AgCs2F4 [Cmce] by PBE0 => calculated band-gap energy 3.45 eV; vs expt.: AgCs2F4 (phase not stated): optical gap = 2.2 eV (optical absorption)